Computed values

formula  symmetry  case  functional  result
α-aluminum(III) oxide  -  substitutional calcium impurity at the aluminum site adjacent to the copper interstitial, charge 0, atom: Ca with 6 O at 2.06 to 2.40 Å, part of the defect  DFT-r2SCAN  ground-state q_Bader(Ca) 1.49 e
Re (rhenium)  P6_3/mmc, #194  substitutional calcium dopant  DFT-r2SCAN  QTAIM atomic charge q(Ca) 1.13 e; local magnetic moment on Ca 0 Bohr magnetons; relaxation volume 7.8 Å3; d_min(Ca-Re) 2.84 Å
TiC (titanium(IV) carbide)  Fm-3m, #225  vacancy-mediated calcium diffusion, occupying the Ti lattice site, associated with a missing Ti atom  DFT-r2SCAN  Q_Bader(Ca), lowest-energy state 1.29 e; Ca magnetic moment in the lowest-energy configuration 0 Bohr magnetons; ΔV_rel (ground state) 5.9 Å3; d_min(Ca-C) in the lowest-energy configuration 2.33 Å; d_min(Ca-Ti) in the lowest-energy configuration 3.01 Å